Calculations on substitutional Li on the Zr site (LiZr) in ZrC in Fm-3m with r2SCAN meta-GGA yield a QTAIM atomic charge q(Li) of 0.88 e, a Li site moment, m(Li) of 0 μB, a relaxation volume ΔV$_{rel}$ of -0.7 Å³ and a d$_{min}$(Li-C) of 2.45 Å.